monoclinic In₂Al₃As₄Sb [Cm] / DFT-r2SCAN / atomic volume: 26.2 Å³ per atom
tetragonal W₂Ni [I4/mmm] / DFT-PBEsol / ΔEf: 0.27 eV atom⁻¹
hexagonal LuH₃O₃ [P6₃], zirconium substituting for lutetium (Zr_Lu), substitution level 1/4 / DFT-PBE / total spin moment ms of the cell: 0.958 Bohr magnetons / largest atomic spin magnetic moment: 0.037 Bohr magnetons
trigonal Sr₅Ta₂Nb₂O₁₅ [P3̄m1] / DFT-r2SCAN / ΔEf: -3.27 eV atom⁻¹
(112̄0) rhombohedral ScZnAlO₄ surface [R3m], 4.8 Å thick / DFT-PBEsol / E_surf: 1.39 J m⁻²
Sc3InAlN5 [Imm2], (010) surface, 6.7 Å film / DFT-r2SCAN / E_surf: 1.16 J m⁻²
rhombohedral ScLaBiFeO₆ [R3] / DFT-PBE (remark: not the ground state; doubtful) / electron effective mass m*: 2.92 m_0
CdS, (11-20) film, about 8 Å thick / HSE06@PBE / calculated Eg^dir: 2.687 eV
trigonal Cd₃Hg₃S₂Se₄ [P3m1], neutral mercury vacancy (V_Hg) (site 1 of 3), pure-element reservoirs, 36-atom supercell / MACE-MPA-0+D3(BJ) (machine-learned potential) / E_form: 1.87 eV
tetragonal Ni₃Cu₃Sb₂ [P4̄m2], lead substituting for antimony (Pb_Sb) (next to 8 Cu and 4 Ni), substitution level 1/8 / DFT-PBEsol / length of lattice vector a: 3.744 Å / unit-cell parameter c: 7.564 Å / average distance from the dopant site to its 12 nearest neighbors: 2.693 Å / atomic volume change ΔΩ/Ω0: 0.646 %
(112̄0) trigonal CdHgSe₂ surface [P3m1], 6.6 Å thick / DFT-r2SCAN / conduction band minimum below the vacuum level: 4.33 eV
trigonal InAlPAs [P3m1], neutral indium vacancy (V_In), 36-atom supercell / DFT-PBE (remark: doubtful) / total spin moment ms of the cell: 0.499 Bohr magnetons / largest atomic spin magnetic moment: 0.102 Bohr magnetons